monoclinic W2Nb2V3CrC6 in Pm, monoclinic / HSEsol / theoretical band gap: 0.0 eV
rhombohedral Mg3Hf2 (11-20) surface in R-3m, rhombohedral, 9.5 Å film / MS0 / theoretical band gap: 0.0 eV